Formula & Symmetry & Method & Remark & Result \\
\hline
CdAl & No. 227 & DFT (PBEsol) & doubtful & N(E) within ~0.2 eV of E$_{F}$ 0.353 states/eV per atom \\
TaNbS5 & I4mm & MACE-MPA-0 (machine-learned potential) & - & V/N 35 Å³/atom \\
Sb2V2P3Cl3 & Pmm2 & r2SCAN meta-GGA & - & N(E) within ~0.2 eV of E$_{F}$ 0.435 states/eV per atom; spin polarization near the Fermi level 64.48 %; maximum local spin moment 1.987 μ_B \\
YAlGe & No. 63 & WC & doubtful: it includes the strain energy of another functional's geometry & formation energy -0.7 eV per atom \\